Computed values

SnW2Te3SSe2, isolated sheet
functional: r2SCAN+rVV10
remark: doubtful: it includes the strain energy of another functional's geometry
energy of mixing from W2SnS4Se2 and W2SnTe4Se2 as such sheets: 25.63 meV/atom

ordered Zn0.5Hg0.5Se0.125S0.125Te0.75 in Cm, monoclinic
functional: DFT-PBEsol
computed band gap: 0.00 eV

ordered Mg0.25Cd0.5Zn0.25S in R3m, rhombohedral, (11-20) surface plane, 6.0 Å slab
functional: DFT-PBEsol
ionization potential: 6.00 eV

Ga3Mn2Ti in Cmmm, orthorhombic, (100) surface plane, 3.8 Å slab
functional: DFT-PBEsol
remark: doubtful
mean distance to the nearest neighbour: 2.542 Å
distance between the film's outermost nuclei: 2.195 Å
shortest distance between two atoms: 2.481 Å

Co2Rh3NiAl6 in Immm
functional: HISS
computed band gap: 0.00 eV

MgHgZn2SeS3 in Cm
functional: OFR2
energy of mixing from MgHgZn2Se4 and MgHgZn2S4 in the Cm structure: -7.022 meV/atom

Zr8N3O2 in C2/m, monoclinic, (100) surface plane, 15.6 Å slab
functional: DFT (r2SCAN)
computed band gap: 0.00 eV

PbO in P63mc, sheet, 4 layers
functional: HISS
remark: doubtful
ionization potential: 4.88 eV

ordered Cs1.5Rb0.5AgBi in Pm, monoclinic, substitutional potassium impurity at the cesium site (KCs) (site 1 of 3), K doping level: 8.33%
functional: HISS+SOC
computed widest gap near the Fermi level: 1.110 eV
computed gap between filled and empty levels: 1.110 eV

RbH4VO2F4 in C2/c, neutral F vacancy (site 2 of 2), 24-atom cell
functional: hybrid DFT (HSE06)
computed gap between filled and empty levels: 0.920 eV
net spin moment of the cell: 5 μB
largest spin moment on one atom: 2.675 μB

ZnNiBe6 in R-3m, rhombohedral
functional: DFT (r2SCAN)
volume: 8.9 Å³ per atom

TlAsF6 in R-3, rhombohedral, (11-20) surface plane, 7.6 Å slab
functional: DFT-PBEsol
ionization potential: 8.95 eV